B(CH3)3 + AlH3 → BH(CH3)2 + AlH2(CH3) (gas-phase ligand exchange) was studied in collision theory for hard spheres 5 Å across (remark: not checked against measurements; no saddle was found, and the real rate may be far lower), where its base-10 logarithm of an upper limit to the limiting high-pressure rate constant k∞ in cm³ molecule⁻¹ s⁻¹ at 100 °C equals -9.4, its base-10 logarithm of an upper limit to the limiting high-pressure rate constant k∞ in cm³ molecule⁻¹ s⁻¹ at 200 °C equals -9.3, its base-10 logarithm of an upper limit to the limiting high-pressure rate constant k∞ in cm³ molecule⁻¹ s⁻¹ at 300 °C equals -9.2 and its base-10 logarithm of an upper limit to the limiting high-pressure rate constant k∞ in cm³ molecule⁻¹ s⁻¹ at 400 °C equals -9.2.
gaseous Ru(chd)(CO)3 (10 Pa in 100 Pa of N2, chd: 1,3-cyclohexadiene) was studied in unimolecular rate theory on r2SCAN-D4//PBE0-D3(BJ) (remark: the same calculation in ωB97M-V missed its lab check on main-group rates; faster routes may be missing), where its log10 of an upper bound on the total one-step unimolecular decomposition rate in s⁻¹ at 100 °C equals -7.0, its log10 of an upper bound on the total one-step unimolecular decomposition rate in s⁻¹ at 200 °C equals -1.6, its log10 of an upper bound on the total one-step unimolecular decomposition rate in s⁻¹ at 300 °C equals 1.9, its log10 of an upper bound on the total one-step unimolecular decomposition rate in s⁻¹ at 400 °C equals 4.3 and its minimum possible temperature for the overall single-step unimolecular decomposition rate to reach 0.01 s⁻¹ equals 190 °C.
TaCl5 adsorbed on a full inhibitor layer of butanethiol (bound by BuSH → C4H9S* + ½ H2; 6.1 per nm²), less one molecule per cell, on bare Cu(111) (1.48 nm² cell) was studied in r2SCAN+rVV10, where its minimum Cl(molecule)–H(inhibitor) distance equals 2.80 Å, its z(Ta, precursor) − z(top heavy atom, undisturbed layer) equals 1.6 Å and its Bader net charge of the adsorbate equals -0.31 e.
Within transition-state theory on r2SCAN+rVV10, (cyclopentadienyl)tris(dimethylamido)hafnium adsorbed on a full inhibitor layer of trimethylamine (bound by NMe3 → C3H8N* + ½ H2; 3.2 per nm²) on clean (0001) facet of Ru (1.57 nm² supercell, gas pressure 10 Pa) (remark: not checked against measurements; with estimated vibrations) is found to have a log₁₀ of the equilibrium fractional surface coverage of the undissociated molecule at 250 °C, reactions excluded of -7.7.
the AlH(CH3)2* + RuCl4* → AlH(CH3)2Cl* + RuCl3* step on the (100) surface of RuAl with Al termination was studied in harmonic transition-state theory on RPBE//rev-vdW-DF2 (remark: a bond is so stretched that an adsorbate may be little more than its pieces), where its log10 kb (s⁻¹ per site, unit coverages) at 300 °C equals 2.8.
An In atom (neighbours O at 2.07, 2.14, 2.17 and 2.17 Å; nearest metal In at 3.02 Å; 2.03 Å from the defect) with the most spin in its sphere at an O vacancy (charge +1; the missing O was bonded to 3 In; nearest metals In at 2.0 Å, In at 2.2 Å, In at 2.3 Å, Ga at 3.3 Å and Ga at 3.7 Å) in InGaZnO4 (amorphous, low density, 4.75 g/cm³) was studied in HSE06 on r2SCAN geometries (remark: not checked against measurements; a learned potential made the glass; this method's Ga and In couplings were 30 to 70% too small in two measured radicals; the isotropic part lacks core polarization; this form is never the stable one in HSE06), where its ¹¹⁵In Fermi contact hyperfine coupling equals 2874 MHz, its smallest-magnitude principal value of the ¹¹⁵In hyperfine tensor equals 2816 MHz, its principal ¹¹⁵In hyperfine coupling constant of intermediate magnitude equals 2820 MHz and its largest-magnitude principal value of the ¹¹⁵In hyperfine tensor equals 2985 MHz.
the H2PO4⁻-assisted reaction Si(OSiH3)2F-OSiH3 + H2O (aq, Si-O cleavage, SiO2 cluster model) (extra explicit waters: 3, etchant: 1 M, mechanism: associative) was studied in r2SCAN-D4/SMD//B3LYP-D4 (remark: this method missed its lab check), where its Gibbs free energy of activation ΔG‡ at 25 °C for the greatest climb from the reactants or any previously reached minimum equals 51.5 kJ/mol and its log10 of the per-bond transition state theory rate in s⁻¹ at 25 °C in 1 M etchant equals 3.8.
An O atom (bonded to 3 In and 1 Ga at 1.83 to 2.61 Å) in amorphous In-Ga-Zn oxide (In:Ga:Zn = 2:2:1) (defect-free, quenched sample 4) was studied in LAK on r2SCAN geometries (remark: such values missed their lab check; a learned potential made the glass; the sign means little, as η is near 1), where its electric quadrupole coupling constant C_Q of the O-17 nucleus equals 2.55 MHz.
The reaction Si-CH3 + H2O → Si-OH + CH4 of one molecule with one Si-CH3 bond in methyl-terminated OSG (SiCOH) with Me/Si ≈ 0.67 (Si27C18O45H54 cell) (transition state for one representative 1.83 Å Si–C bond, attacked Si coordinated by 3 O and 1 C, leaving C by 3 H and 1 Si at 108°, 111° and 113° to that bond) was studied in r2SCAN+rVV10 (remark: the glass is a bond-switching model), where its imaginary frequency ν‡ with the rest of the glass network frozen equals 1044 cm^-1, its internuclear distance r between the attacked silicon and the leaving carbon equals 2.13 Å, its d(Si–O) between the attacked atom and the O from the molecule equals 1.81 Å, its distance between the O of the molecule and the transferred H equals 1.29 Å and its r(leaving C···transferred H) equals 1.31 Å.
the reaction Ta(N(CH3)2)(NH)* + H* → Ta(NH)* + HN(CH3)2* on N-terminated ε-TaN(10-11) was studied in r2SCAN+rVV10//rev-vdW-DF2 (remark: this method puts whole depositions too far uphill), where its reaction energy with each species adsorbed separately equals 1.16 eV.
Within r2SCAN+rVV10, polar orthorhombic (Pca21) Hf0.5Zr0.5O2 with N on 3.12% of the anion sites and compensating vacancies on 1.56% of the O sites ((001) film at 0% biaxial strain, one quasi-random Hf16Zr16O61N2 cell) (remark: not checked against measurements) is found to have an εr^S (static, mean) of 22.7, a low-frequency dielectric constant along the growth direction at constant strain of 24.0, an average high-frequency dielectric constant ε∞ of 4.97, an ε11^S (static, a = long axis) of 20.1, a low-frequency dielectric constant along [010], clamped cell of 23.9 and a static dielectric constant parallel to the polarization axis c at constant strain of 24.0.
An O atom (bonded to Mo; accepting an H bond from O) of intact adsorbed MoO2Cl2 on amorphous HfO2 with 6.7 OH groups/nm² (adsorption density 0.84 nm⁻²) was studied in PBEsol ΔSCF on r2SCAN+rVV10 geometries (remark: not checked against measurements; one small patch, and a learned potential made the glass; less sure, as electrons probably drifted into a level that the hole pulls down), where its O 1s core-level shift with respect to Mo-bound O in gaseous MoO2Cl2 equals -2.81 eV.
Within HISS, oxygen vacancy near the a-SiO2/a-InGaZnO4 interface (model 2) (mixed Ga/In coordination (3 Ga, 1 In), 5.5 Å inside a-InGaZnO4 from interface 2, EF at the top of the a-InGaZnO4 valence band, μ set by molecular O2) (remark: one site in one model; not converged with the cell's size; a lower structure may be missing; not checked against measurements) is found to have an E_form(q = +2) of -3.36 eV.
A C atom (bonded to H and 2 C, and to Mo of the surface; C-C 1.44 to 1.47 Å, C-surface Mo 2.15 Å) of intact adsorbed thiophene on bare Mo(110) (coverage 0.89 per nm²) was studied in RPBE ΔSCF on r2SCAN+rVV10 geometries (remark: its lab check passed, but had no case like this; at best metastable, as a reacted form is lower), where its C 1s binding energy (referenced to the Fermi level, calibrated to one measured line) equals 284.05 eV.
Within r2SCAN with HSE06 band edges, Si on Ta's site in B-Ta2O5 (C2/c) (with the pure elements as reservoirs) (remark: not checked against measurements) is found to have a defect formation enthalpy with the Fermi energy at midgap of 3.32 eV and a lowest-formation-energy charge state at midgap of -1 e.
CH2C(CH2)NCCH2* on Al-terminated θ-CuAl2(001) was studied in rev-vdW-DF2 (remark: the surface itself rearranges), where its q_ads (Bader) equals -2.32 e, its work function change upon adsorption at one adsorbate per 1.46 nm² equals -0.16 eV and its ω_max of the adsorbate (harmonic) equals 3097 cm^-1.
Within rev-vdW-DF2, iodine atom replacing selenium in a free-standing 2H-WSe2 monolayer is found to have a q at EF = E_VBM + Eg/2 of 1 e.
Within PBE0-D3(BJ), the gas-phase reaction Zn(acac)2(PH3) → Zn(acac)2 + PH3 (acac: acetylacetonato) (remark: not checked against measurements; a ligand is only loosely held) is found to have a bond dissociation enthalpy at 298 K of 11.2 kJ/mol and a ΔS_rxn at 298 K and 1 bar of 105 J/(mol K).
the attack of two HF molecules in water that cleaves the Si–O bond of Si(OH)2F-OSiH3 (a molecular model of SiO2) (explicit solvation by 3 extra waters, 1 molar etchant in preassociated form, associative channel) was studied in LC-ωPBE-D3(BJ)/SMD//B3LYP-D4 (remark: this method missed its lab check), where its ΔG of the product complex vs. separated reactants (25 °C) equals 10.7 kJ/mol.
The reaction SiPh(OMe)3 → SiPh(OMe)2* + OMe* (SiPh(OMe)3 = trimethoxy(phenyl)silane) on clean (110) facet of W (surface cell area 1.13 nm²) was studied in rev-vdW-DF2//r2SCAN+rVV10 (remark: r2SCAN+rVV10 missed its lab check on barriers; crowded by its periodic images), where its Ea from the adsorbed state equals 0.59 eV and its transition-state level, with the zero of energy at the separated reactants equals -3.45 eV.
Within ωB97M-V//PBE0-D3(BJ), the gas-phase reaction Mg(NEt2)2 → Mg(NEt2) + NEt2 (remark: not checked against measurements) is found to have a bond dissociation enthalpy at 298 K of 306.2 kJ/mol, a ΔG_rxn at 298 K and 1 bar of 253 kJ/mol, a ΔG_rxn at 500 K and 1 bar of 214 kJ/mol and a ΔG_rxn at 700 K and 1 bar of 175 kJ/mol.
the gas-phase dissociation SnMe2Et → SnMe2 + C2H5 was studied in B2GP-PLYP-D3(BJ)//ωB97X-D3(BJ) (remark: not checked against measurements), where its BDE(0 K) equals 1.42 eV.
Within HSE06, a substitutional phosphorus impurity at the silicon site adjacent to interstitial hydrogen (P_{Si}–H_{i}) in 4H-CSi (P63mc) (most stable geometry for each charge state) (remark: the pair may not be bound; not checked against measurements) is found to have a relaxation volume in charge state +2 with the Fermi level at the valence band maximum of -0.4 Å³, a defect relaxation volume in charge state +2 at EF = E_CBM of 0.3 Å³, a ∂E^f/∂ε_biax, (001) plane, tensile ε > 0, q = +2, EF = VBM of -47 meV/%, a strain derivative of the defect formation energy for uniaxial stress along [100] (tensile strain positive), charge state +2, EF at the VBM, minimum over defect orientations of -44 meV/% and a max. dE_f/dε over orientations (uniaxial stress ∥ [100], tensile ε > 0, q = +2, EF = E_VBM) of 1 meV/%.
An O atom (bonded to 2 In and 1 Ga; to 3 In and 1 Ga without the defect; 3.62 Å from the defect) at interstitial H (charge -1; as H on metal; nearest metals In at 1.8 Å, In at 2.1 Å, In at 3.1 Å, In at 3.5 Å and In at 3.7 Å) in amorphous InGaO_x (In/Ga = 3/1) was studied in r²SCAN (remark: not checked against measurements; a learned potential made the glass; usually not the lowest form at this charge; without the cell's charged background, about 0.2 eV higher per unit of positive charge; with the core hole its sign may differ), where its initial-state ΔBE(O 1s) vs. the O mean in the defect-free film equals -0.59 eV and its initial-state chemical shift of the O 1s XPS binding energy from the same atom's defect-free value equals -0.26 eV.